First-principles data

Compound & Theory & Calculated band gap [eV] \\
\hline
cesium silver antimony chloride double perovskite & GW (G₀W₀@r²SCAN) & 2.70 \\